DFT results

Crystal, Space group, Theory, Result
F6TiZn, "R-3, no. 148", r2SCAN, volume 12.9 Å³ per atom
half-Heusler RhSnTi, -, r2SCAN, volume 19.4 Å³ per atom
CaTaO2N, Pmc21, r2SCAN, net magnetic moment μ 0.00 μB per atom
BaLaCuSe3, Pnma, r2SCAN+rVV10, heat of formation -1.88 eV/atom
AuCe2O2, "I4/mmm, no. 139", r2SCAN, heat of formation -2.71 eV/atom
Ga4Sb2SnTe, "I-42m, no. 121", "the study of doping limits (r2SCAN+rVV10, against HSE06's band edges)", "upper limit of the Fermi level under n-type doping, measured down from the CBM 0.50 eV; p-type doping limit relative to the valence band maximum 0.08 eV"
Al2V5, "C2/m, no. 12", r2SCAN, maximum magnetic moment on an individual atom 1.27 Bohr magnetons; magnetization 0.00 T; Fermi-level spin polarization magnitude 0.00 %; energy by which FM order is favored over the best competing order -24 meV per magnetic atom
Sr-åkermanite (MgO7Si2Sr2), "P-421m, no. 113", r2SCAN, crystallographic density Dx 3.68 g/cm^3; energy above the convex hull of competing phases -18 meV atom⁻¹; cohesive energy Ec 6.12 eV/atom